Calculations on RuO4 adsorbed on a full inhibitor layer of butyltrihydroxysilane (bound by Si(nBu)(OH)3 → SiC4H11O3* + ½ H2; 5.1 per nm²) on clean Ru(0001) surface (1.57 nm² periodic slab model) with optB88-vdW//r2SCAN+rVV10 (remark: not checked against measurements; the adsorbed precursor is ionized, so this holds only at about one per cell) yield a ΔE_ads for the molecularly adsorbed state (negative = stable) of -0.94 eV.
Calculations on MoCl5 adsorbed on a full inhibitor layer of phenol (bound by phenol → C6H5O* + ½ H2; 5.6 per nm²), less one molecule per cell, on clean (100) surface of TiN (1.78 nm² periodic slab model) with transition-state theory on optB88-vdW//r2SCAN+rVV10 (remark: not checked against measurements; each molecule is taken to wait as the bound ion; its electronic state is in doubt; the adsorbed precursor has a lower state, perhaps behind a barrier; the adsorbed precursor is ionized, so this holds only at about one per cell; with estimated vibrations) yield a kB T² d ln k_des/dT for molecular desorption at 400 °C of 1.75 eV, a log10 of the rate coefficient for molecular desorption in s⁻¹ at 250 °C of -0.1, a log10 of the rate coefficient for molecular desorption in s⁻¹ at 400 °C of 3.7 and a log10 of the rate coefficient for molecular desorption in s⁻¹ at 550 °C of 6.1.